Simulation summary

When orthorhombic Nb3TaTi [Fmm2, No. 42] is calculated with MACE-MPA-0 (machine-learned potential), the formation energy is 0.02 eV per atom.
We ran DFT-r2SCAN on monoclinic CdPb4STe6Zn2 [Cm, No. 8] and found that its hole mass (harmonic mean over directions) is 0.475 m_e.
We ran GFN1-xTB (tight binding) on orthorhombic NbS8WZr2 [Imm2, No. 44] and found that its density of states within about 0.4 eV of the Fermi level is 0.616 states/eV per atom.
When alpha-NiMoO4 [C2/m] (+2.4% biaxial strain in the (100) plane) is calculated with r2SCAN+rVV10, the volume is 12.3 Å³ per atom.
We ran DFT-HSE06 on Ga2SeTe2 [Imm2] (remark: doubtful) and found that its hole mass (harmonic mean over directions) is 0.421 m_e.
When Ca2NbBiO6 [R3] is calculated with DFT-PBEsol, the formation energy is -2.62 eV per atom.
When Ti3Se4 [C2/m] is calculated with DFT-PBEsol, the lattice constant a is 13.38 Å, the lattice constant b is 3.470 Å, the lattice constant c is 6.382 Å, the density is 5.818 g/cm³, the mean distance to the nearest neighbour is 2.537 Å and the β of the conventional cell is 117.7 °.
When trigonal As2CsK5 [P3m1, No. 156] is calculated with rSCAN (remark: doubtful: it includes the strain energy of another functional's geometry), the formation energy is -0.41 eV per atom.
When triclinic C10H5ClF2As2OS [P-1, No. 2] is calculated with rVV10, the hole mass (harmonic mean over directions) is 3.295 m_e.
When Hg3SnSe2Br6 [C2/m] is calculated with DFT-PBEsol, the hole mass (harmonic mean over directions) is 0.779 m_e.
We ran DD-r2SCANH on monoclinic K2O6TiZr [Cm, No. 8] and found that its calculated smallest direct gap is 5.106 eV.
When tetragonal LaPt2Sn2 [P4/nmm, No. 129] is calculated with DFT-r2SCAN, the formation energy is -0.98 eV per atom.
When tetragonal As3In2Y [I4/mmm, No. 139] is calculated with DFT-r2SCAN, the density of states within about 0.2 eV of the Fermi level is 0.364 states/eV per atom.
We ran PET-MAD-S 1.6 (machine-learned potential) on Pb4CdSe5 [R-3m] and found that its formation energy is -0.67 eV per atom.
When trigonal Al3As3InSb [P3m1, No. 156] (lattice fixed to that of GaAl3SbAs3) is calculated with PET-OMat-S (machine-learned potential), the elastic constant C44 is 23.74 GPa, the Poisson's ratio (Hill average) is 0.320, the longitudinal speed of sound in a polycrystal is 4.954 km/s, the transverse speed of sound in a polycrystal is 2.550 km/s and the elastic Debye temperature is 289.8 K.
When C6H8B2O4 [P-1] (+2.4% biaxial strain in the (010) plane, other dimensions held) is calculated with rVV10, the calculated smallest direct gap is 3.325 eV.
We ran DFT-HSE06 on hexagonal AuC2GeHf4 [P-6m2, No. 187] (ε_biax = -1.5% in the (0001) plane) and found that its calculated band gap is 0.00 eV.
We ran DFT-PBEsol on tetragonal LuMn2Sn2 [I4/mmm, No. 139] (-4.5% (100) biaxial strain, out-of-plane dimension fixed) (remark: not the ground state) and found that its mean distance to the nearest neighbour is 2.630 Å, its shortest distance from Sn to its first shell of neighbours is 2.503 Å and its longest distance from Sn to its first shell of neighbours is 2.639 Å.
When trigonal CoF6GaRb [P-31c, No. 163] is calculated with DFT-r2SCAN, the net magnetic moment is 0.33 μB per atom.
When tetragonal Al4Co5Ta [P4/mmm, No. 123] (pressurized to 12 GPa) is calculated with DFT-r2SCAN, the volume is 11.2 Å³ per atom.
We ran rev-vdW-DF2 on orthorhombic Nb2Pd [Fmmm, No. 69] and found that its density of states within about 0.2 eV of the Fermi level is 0.720 states/eV per atom, its mean Fermi velocity is 4.962 10⁵ m/s, its shear modulus (Hill average) is 65.49 GPa, its Young's modulus (Hill average) is 176.4 GPa, its Poisson's ratio (Hill average) is 0.347 and its longitudinal speed of sound in a polycrystal is 5.406 km/s.
We ran DFT-PBEsol on hexagonal CCdZr2 [P63/mmc, No. 194] (remark: without LO-TO splitting) and found that its highest zone-center phonon frequency is 581 cm⁻¹.
We ran PET-OMat-S (machine-learned potential) on orthorhombic Al2Cu3Y [Cmmm, No. 65] and found that its shear modulus (Hill average) is 56.33 GPa, its Young's modulus (Hill average) is 142.0 GPa, its Poisson's ratio (Hill average) is 0.260, its longitudinal speed of sound in a polycrystal is 5.477 km/s, its transverse speed of sound in a polycrystal is 3.118 km/s and its elastic Debye temperature is 410.1 K.
We ran rev-vdW-DF2 on monoclinic C10H24P2O4 [C2/m, No. 12] (pressurized to 2 GPa) (remark: doubtful) and found that its hole mass (harmonic mean over directions) is 2.466 m_e.